DFT results

At the Meep, on PBEsol level, Hg3AgY4 (I4/mmm, #139) (gap: HSE06, wavelength: 365, period: 100, width: 30, height: 150) shows a wire grid polarizer contrast ratio at 365 nm of 26.5 dB and a transmission of the wire grid at 365 nm of 66 %.
According to Meep, on r2SCAN, Zn3MgSc2 (P-3m1, #164) has a wire grid polarizer contrast ratio at 365 nm of 28.7 dB and a transmission of the wire grid at 365 nm of 66 %.